Simulation summary

r²SCAN with a full core hole gives the mean spectrum of 8 random O atoms in low-density non-crystalline InGaZnO4 (mass density 5.24 g/cm³) (defect-free, quenched sample 6, 1 eV broadening, energy scale calibrated to ZnO's measured peak) (remark: not checked against measurements; a learned potential made the glass) a peak absorption cross section at the oxygen K edge (1st peak out of 2) of 0.99 Mb and an O K-edge absorption cross section at the 2nd of 2 peaks of 0.99 Mb.
r²SCAN with half a core hole predicts that the mean spectrum of 8 random O atoms in In-Ga-O in the amorphous phase (In:Ga at. ratio 2:1) (defect-free, quenched sample 4, 1 eV broadening, energy scale calibrated to ZnO's measured peak) (remark: not checked against measurements; a learned potential made the glass) has a peak absorption cross section at the oxygen K edge (1st peak out of 2) of 0.96 Mb and an O K-edge absorption cross section at the 2nd of 2 peaks of 0.99 Mb.